* InAgNi4 (space group F-43m, #216): vdW-DF3-opt1 (remark: not the ground state; doubtful) density of states within about 0.4 eV of the Fermi level 1.008 states/eV per atom
* Nb3VO8 (space group C2/m): DFT-PBEsol magnetic moment 0.16 μB/atom
* ordered InTe0.5S0.5, 2D sheet: DFT-r2SCAN lattice constant a 4.126 Å, height between the outermost atoms 5.295 Å
* Ga3AuV12 (space group Pmmm, #47), neutral vacancy on the vanadium sublattice (site 3 of 5), 32-atom cell, from the pure elements: r2SCAN+SOC (remark: doubtful: it includes the strain energy of another functional's geometry) formation energy 2.03 eV
* ZnHgMg2Se2S2 (space group C2, #5): WC bulk modulus 57 GPa
* CoCsF3 (space group P63/mmc, #194), (11-20) surface, 6.2 Å film: DFT-HSE06 (remark: doubtful: the cells may be in different spin or electronic states, so their differences needn't come from the stated change) electron affinity 1.53 eV
* NiFe2 (space group Pnma, #62), (100) surface, 10.0 Å film: PET-OMat-S (machine-learned potential) surface energy 2.38 J/m2
* BaCaCuBiO5 (space group P4mm), Cl substituting for O (4-fold site), 1 in 20: DFT-PBEsol (remark: doubtful) net spin moment of the cell 0.000 μB
* Sc3IrO6 (space group R-3), neutral Ir vacancy (site 2 of 2), 40-atom cell: DFT-PBEsol (remark: doubtful: two programs disagree under PBEsol) net spin moment of the cell 3 μB
* Pt2PdGe (space group Fmmm), neutral Pt vacancy (13-fold site), 32-atom cell, from the pure elements: DFT-PBEsol formation energy 0.93 eV
* Ag3Co4Ir (space group P3m1, #156), (11-20) surface, 5.3 Å film: DFT-PBEsol surface energy 1.88 J/m2
* Ta2Nb2MoSe10 (space group Cm), Sb substituting for Se (site 8 of 10), 1 in 30: HSE06+D3(BJ) (remark: doubtful: the cells may differ in a second way, such as a distortion that only some of them made, so their differences needn't come from the stated change) density of states within about 0.4 eV of the Fermi level 0.350 states/eV per atom
* Ag2HgSiS3Te (space group Cm), (010) surface, 7.9 Å film: DFT-r2SCAN surface energy 0.24 J/m2
* Zn4IrY5 (space group P4/mmm, #123), (110) surface, 4.9 Å film: SevenNet-l3i5 (machine-learned potential) surface energy 0.68 J/m2
* AuSr2 (space group Pnnm, #58), (001) surface, 6.7 Å film: DFT-r2SCAN density of states within about 0.2 eV of the Fermi level 0.754 states/eV per atom
* Pd2OCl2 (space group I41/amd, #141): DFT (LDA) calculated widest gap near the Fermi level 0.762 eV, calculated gap between filled and empty levels 0.762 eV
* Al2GaBAs4 (space group Pmm2, #25), silicon-on-gallium substitution, 1 in 4: LAK calculated widest gap near the Fermi level 1.142 eV, calculated gap between filled and empty levels 0.000 eV
* Hf2Zr2VN5 (space group R-3m), S substituting for N (next to 3 Hf and 3 Zr), 1 in 20: DFT-PBEsol (remark: doubtful) spin polarisation near the Fermi level 7.50 %
* Mn2Ni3Ge (space group R-3m), Ga substituting for Ge, 1 in 4: DFT-r2SCAN density of states within about 0.4 eV of the Fermi level 0.531 states/eV per atom, spin polarisation near the Fermi level -20.55 %, net spin moment of the cell 36.04 μB, largest spin moment on one atom 4.024 μB
* Nb4GeSe8 (space group C2/m, #12), 2D sheet, 1 layer: GAM (remark: doubtful: it includes the strain energy of another functional's geometry) formation energy -0.35 eV/atom
* IrFe2 (space group C2/m, #12), (100) surface, 4.2 Å film: DFT-r2SCAN work function 4.36 eV
* CrPO5 (space group Cc, #9): r2SCAN+rVV10 largest spin moment on one atom 0.883 μB
* ZrHfSe4I4 (space group P1, #1): r2SCAN+D3(BJ) volume 32.2 Å³/atom
* Bi5Fe2O12 (space group P-1, #2): DFT-r2SCAN (remark: not the ground state) lattice constant a 5.857 Å, lattice constant b 6.941 Å, lattice constant c 7.377 Å